ferroselite (FeSe2) by DFT (r2SCAN) → lowest optical-branch frequency at the BZ center (negative for an imaginary mode) 152.4 1/cm